DFT results

At the DFT (r2SCAN) level, CaY2Ru [P4/mmm] (remark: doubtful) shows an average Fermi velocity of 2.946 10⁵ m/s.

According to DFT (r2SCAN), Te [R-3] (P = 1.5 GPa) (remark: without LO-TO splitting) has a highest-frequency Γ mode without LO–TO splitting of 132 cm⁻¹. When Te (phase not stated) at ambient pressure is measured, the highest zone-centre phonon is 142 cm⁻¹ (single crystal, 300 K, transverse mode, E perpendicular to c, infrared reflectivity oscillator fit).

According to hybrid DFT (HSE06), Hf4SnPbAs6 [I-42m] has a ΔHf of -0.6 eV/atom.

According to hybrid DFT (HSE06), Ag3Pd [I4/mmm] (remark: without LO-TO splitting) has a highest-frequency Γ mode without LO–TO splitting of 175 cm⁻¹.

At the revPBE0 level, MgY4Se7 [Cm] shows a computed bandgap of 2.1 eV.

At the MACE-MPA-0 (machine-learned potential) level, D019 Ni3Sn (+1.2% uniaxial deformation along [1-100]) shows a strain-induced change in total energy of 0.989 meV per atom and a uniaxial tensile stress (negative in compression) of 2.029 GPa.

According to hybrid DFT (HSE06), K2Ba2BiSb [P-4m2] has a computed bandgap of 1.5 eV.

At the MS2 level, V4SnO2Se [P-6m2] shows an electronic DOS in a window of about ±0.2 eV centered on the Fermi energy of 0.430 states/eV per atom.

At the TASK level, Sc3InAl2N6 [P3m1] shows a hole conductivity effective mass (directional harmonic mean) of 0.685 m_e.

At the r2SCAN+SOC level, Nb4C3N [Fmm2] shows an atomic volume of 11 Å3/atom.

According to PET-MAD-S 1.6 (machine-learned potential), Ti6PtAl [Pm-3] has an atomic volume of 16 Å3/atom.

At the SevenNet-0 (machine-learned potential) level, CsSc2F7 [Cmmm] shows a Hill-averaged shear modulus GH of 38.30 GPa, a modulus of elasticity (Hill average) of 97.84 GPa, a Voigt-Reuss-Hill Poisson ratio ν_VRH of 0.277, a polycrystalline longitudinal sound velocity of 5.708 km/s, an aggregate shear-wave velocity VS of 3.169 km/s and a Debye temperature from elastic constants of 421.5 K.

According to PBEsol+D3(BJ), Mg5STe4 [I-4m2] has a ΔHf of -0.9 eV/atom.

At the AM05 level, WAg5 [R32] shows an atomic volume of 16 Å3/atom.

According to HISS, Ga4AlAs2Sb3 [Imm2] has an atomic volume of 26 Å3/atom.

According to WC, CdSb2PbO6 [R3] has a computed bandgap of 1.3 eV.

According to DFT (PBEsol), YZr4O9 [P1] (at 2.5 GPa) has an electronic DOS in a window of about ±0.4 eV centered on the Fermi energy of 0.289 states/eV per atom.

At the DD-r2SCANH level, CdTiTeO6 [P312] (on the lattice of MgTiTeO6) shows a computed bandgap of 4.6 eV.

According to DFT (r2SCAN), Cd2SrWO6 [C2/m] (remark: doubtful: two programs disagree under PBEsol) has a static k value of 49.

According to DFT (r2SCAN), In2B5N6P [R3m] has a ΔHf of -0.1 eV/atom.

At the PET-OMat-S+D3(BJ) (machine-learned potential) level, Cd2Zn3SSe4 [R3m] (-4.5% biaxial strain parallel to (11-20), zero out-of-plane strain) (remark: without LO-TO splitting) shows a highest-frequency Γ mode without LO–TO splitting of 355 cm⁻¹.

At the r2SCAN+D3(BJ) level, Zr2Sn3S7Se3 [P3m1] shows a c13 of 10.51 GPa, a c33 of 31.33 GPa, a c44 of 9.73 GPa and a Voigt-Reuss-Hill Poisson ratio ν_VRH of 0.232.

According to DFT (r2SCAN), Ga4AlN3Sb2 [R3m] (remark: without LO-TO splitting) has a highest-frequency Γ mode without LO–TO splitting of 759 cm⁻¹.

According to EAM (force field), NiAg4Cu2 [I4/mmm] has an atomic volume of 16 Å3/atom.